In3AlP3As (Amm2, No. 38), -2.4% equibiaxial strain in (010) / r²SCAN / volume: 24.2 Å³ per atom
ScCuIn (P63/mmc) / vdW-DF-C09 / volume: 18.1 Å³ per atom
Hg2ZnSe3 (Imm2, No. 44) / PBEsol (remark: doubtful: two programs disagree under PBEsol) / volume: 26.5 Å³ per atom
CsBiN (C2/m, No. 12), +1% equibiaxial strain in (010) / HSE06 (remark: doubtful: it relaxed to a cell whose proportions differ from the given one's by over 8%) / volume: 42.5 Å³ per atom
CdHg3O4 (Pm-3m, No. 221) / r²SCAN / volume: 14.0 Å³ per atom
Tl2Pb2S3 (C2/m, No. 12), -2% equibiaxial strain in (001) / rVV10 / volume: 28.6 Å³ per atom
RuGe2 (C2/m), at 5 GPa / r²SCAN / volume: 15.1 Å³ per atom
LaAgSb (P63/mmc) / AM05 / volume: 26.0 Å³ per atom